First-principles data

We ran r2SCAN on r2SCAN+rVV10 geometries on a surface N atom (bonded to H and Si, and to Si of the adsorbate; donating an H bond to N; 0.1 Å below the adsorbate-free surface's top heavy atom) beside the adsorbed product of the step N-H* + SiH2Cl2 → N-SiH2Cl* + HCl on Si(100)-(2×1), with one NH2 and one H on each dimer, and every NH2 on the same side of the row (coverage 0.85 per nm²) (remark: the product may have lower forms) and found that its Bader charge of N (ground state) is -1.98 e and its Bader charge of N (with the core hole, counting its charge) is -1.59 e.

When a substitutional Zn impurity at the Ga site complexed with a substitutional In impurity at the Ga site in alpha-gallium(III) nitride (charge -1, atom: N with 2 Ga at 1.89 Å, 1 Zn at 2.00 Å and 1 In at 2.08 Å, 2.0 Å from the defect) is calculated with r2SCAN meta-GGA, the Bader charge of N (ground state) is -1.59 e and the change in the Bader charge of N (from the perfect crystal) is 0.02 e.

When a vacant N site complexed with a substitutional Sc impurity at the Al site in w-aluminum nitride (charge +3) is calculated with r2SCAN meta-GGA, the Bader charge of N (mean over 3 atoms 2.5 Å from the defect's centre) is -2.20 e, the Bader charge of N (one atom 2.8 Å from the defect's centre) is -2.40 e, the Bader charge of Al (mean over 2 atoms 2.8 Å from the defect's centre) is 2.30 e, the Bader charge of Al (one atom 3.0 Å from the defect's centre) is 2.37 e, the Bader charge of N (mean over 2 atoms 3.2 Å from the defect's centre) is -2.39 e and the Bader charge of N (mean over 2 atoms 3.3 Å from the defect's centre) is -2.39 e.

When a surface N atom (bonded to 2 H and Si, and to Ti of the adsorbate; donating an H bond to Cl, donating an H bond to N; level with the adsorbate-free surface's top heavy atom) beside the adsorbed product of the step Hf-N-H* + TiCl4 → Hf-N-TiCl3* + HCl (earlier: HfCl4 binds at N-H and loses Cl as HCl, then NH3 replaces the grafted group's Cl with NH2, releasing HCl (three times)) on β-Si3N4(0001) slab terminated by 6.0 NH2 and 6.0 NH per square nanometer of surface (coverage 0.67 per nm²) is calculated with r2SCAN on r2SCAN+rVV10 geometries (remark: the product may have lower forms), the Bader charge of N (ground state) is -1.68 e and the Bader charge of N (with the core hole, counting its charge) is -1.49 e.